{"compound": "C4H4I2ZnN2", "space_group": "Imma", "system": "at 3 GPa", "method": "r2SCAN+D3(BJ)", "hole mass (harmonic mean over directions) [m_e]": 0.520}
{"compound": "SeO2Cl2", "space_group": "Fdd2, No. 43", "system": "under 4 GPa", "method": "GLLB-SC", "remark": "doubtful", "hole mass (harmonic mean over directions) [m_e]": 2.889}
{"compound": "ordered GaTe0.25Se0.75", "space_group": "Cm, No. 8", "system": "under uniaxial strain of +1.6% in the [010] direction", "method": "r2SCAN+D3(BJ)", "hole mass (harmonic mean over directions) [m_e]": 0.298, "energy relative to the unstrained cell [meV/atom]": 1.653, "uniaxial stress, positive in tension [GPa]": 1.311}
{"compound": "TeAsBr", "space_group": "P2_1/m, No. 11", "method": "r2SCAN+D3(BJ)", "hole mass (harmonic mean over directions) [m_e]": 1.097, "shear modulus (Hill average) [GPa]": 11.32, "Young's modulus (Hill average) [GPa]": 29.13, "energy relative to the C2/m structure [meV/atom]": 3.35, "Poisson's ratio (Hill average)": 0.287}
{"compound": "C18H16N2O4", "space_group": "P-1, No. 2", "system": "biaxial ε∥ = -1%, (100) plane", "method": "r2SCAN+D3(BJ)", "remark": "doubtful", "hole mass (harmonic mean over directions) [m_e]": 4.309}
{"compound": "C4OS5", "space_group": "Pc, No. 7", "system": "under 4 GPa", "method": "rVV10", "hole mass (harmonic mean over directions) [m_e]": 1.461}
{"compound": "ScNbO4", "space_group": "Cmmm, No. 65", "system": "under uniaxial strain of +0.8% in the [100] direction", "method": "r2SCAN meta-GGA", "hole mass (harmonic mean over directions) [m_e]": 2.095, "energy relative to the unstrained cell [meV/atom]": 0.913, "uniaxial stress, positive in tension [GPa]": 3.503}
{"compound": "layered perovskite Sr2Nb2O7", "space_group": "Cmc2_1, No. 36", "method": "r2SCAN meta-GGA", "remark": "doubtful", "hole mass (harmonic mean over directions) [m_e]": 1.986}
{"compound": "K2CuAuI6", "space_group": "I4/mmm, No. 139", "method": "GGA-PBEsol", "hole mass (harmonic mean over directions) [m_e]": 0.215}
{"compound": "K2SrCd2Te4", "space_group": "C2/m", "method": "GGA-PBEsol", "remark": "doubtful", "hole mass (harmonic mean over directions) [m_e]": 0.621}
{"compound": "C2H12B2N2", "space_group": "P21/c", "method": "MVS", "hole mass (harmonic mean over directions) [m_e]": 1.912}
{"compound": "Sb2O3", "space_group": "P2_1/m, No. 11", "system": "under 4 GPa", "method": "r2SCAN+D3(BJ)", "remark": "doubtful", "hole mass (harmonic mean over directions) [m_e]": 0.929}
{"compound": "MgCl2", "system": "atomically thin sheet", "method": "GLLB-SC", "hole mass (harmonic mean over directions) [m_e]": 1.117}
{"compound": "monoclinic In2Ge2O7", "system": "under +4.5% shear between [001] and [010]", "method": "r2SCAN-L", "hole mass (harmonic mean over directions) [m_e]": 1.276, "energy relative to the unstrained cell [meV/atom]": 5.330, "shear stress [GPa]": 2.936}
{"compound": "GeHfO3", "space_group": "Pm-3m", "system": "at 12 GPa", "method": "BLYP", "remark": "doubtful", "hole mass (harmonic mean over directions) [m_e]": 1.596}
{"compound": "C38H52N2Se2", "space_group": "P-1, No. 2", "method": "r2SCAN+D4", "hole mass (harmonic mean over directions) [m_e]": 1.862}
{"compound": "K2NiF4-type Ca2GeO4", "system": "(100) biaxial strain, ε∥ = +1.5%, ε⊥ = 0", "method": "GGA-PBEsol", "hole mass (harmonic mean over directions) [m_e]": 1.249, "median energy of the optical transitions [eV]": 8.599, "energy relative to the unstrained cell [meV/atom]": 5.365, "mean in-plane stress, positive in tension [GPa]": 5.184}
{"compound": "PbSnCd2Se4", "space_group": "R3m, No. 160", "method": "r2SCAN meta-GGA", "remark": "doubtful: the gap is so narrow that the bands may be inverted", "hole mass (harmonic mean over directions) [m_e]": 0.395}
{"compound": "Cu3AsSe3", "space_group": "R3c", "method": "r2SCAN meta-GGA", "hole mass (harmonic mean over directions) [m_e]": 0.867}
{"compound": "ZnAl4Sb4S", "space_group": "R3m", "method": "rev-vdW-DF2", "hole mass (harmonic mean over directions) [m_e]": 0.185}
{"compound": "CuZnHgBSe4", "space_group": "I-4, No. 82", "system": "under uniaxial strain of -0.5% in the [100] direction", "method": "GGA-PBEsol", "hole mass (harmonic mean over directions) [m_e]": 0.169, "energy relative to the unstrained cell [meV/atom]": 0.097, "uniaxial stress, positive in tension [GPa]": -0.285}
{"compound": "scheelite-type CaMoO4", "space_group": "I41/a", "method": "r2SCAN meta-GGA", "remark": "doubtful", "hole mass (harmonic mean over directions) [m_e]": 2.156}
{"compound": "In2GaAlP4", "space_group": "R3m", "system": "-1.6% biaxial strain in the (0001) plane", "method": "LAK", "hole mass (harmonic mean over directions) [m_e]": 0.323}
{"compound": "6H-SiC", "system": "under +1.5% shear between [1-100] and [11-20]", "lab value": "unstrained SiC (6H, P63mc): hole mass 1 m_e", "method": "optB88-vdW", "hole mass (harmonic mean over directions) [m_e]": 0.746}